Simulation summary

compound; space group; system; method; remark; cell volume per atom [Å³ per atom]
TiTaFeCo; No. 216; -3% biaxial strain in the (001) plane; MACE-MPA-0 (machine-learned potential); -; 13.5
FeCoNi; No. 62; -; EAM (force field); -; 11.2
Ru4Co2PdNi; No. 38; -; r2SCAN meta-GGA; doubtful; 12.8
Sc2AuIn8; No. 123; -; HSE06 hybrid DFT; -; 23.2
BeZnPb2As4; No. 42; -; DFT (PBEsol); -; 24.7
Hf2Ti2IrCu; No. 123; -3.6% biaxial strain in the (001) plane; DFT-LDA; -; 15.6
Sr3Cd2SnGe; No. 15; -; DFT (PBEsol); doubtful: it relaxed to a cell whose proportions differ from the given one's by over 8%; 31.1
TaCoRuAl5; No. 25; -; MACE-MPA-0 (machine-learned potential); doubtful: it relaxed to a cell whose proportions differ from the given one's by over 8%; 14.4
CuGeSiP3; No. 9; -; DFT (PBEsol); -; 18.4
CsAg2TlSe2; No. 164; -; DFT-LDA; -; 26.5
Zr4Fe2Pt2SbAs3; No. 5; -3% biaxial strain in the (100) plane; DFT (PBEsol); -; 17.7
MgZn5Se6; No. 155; -; LAK; -; 24.7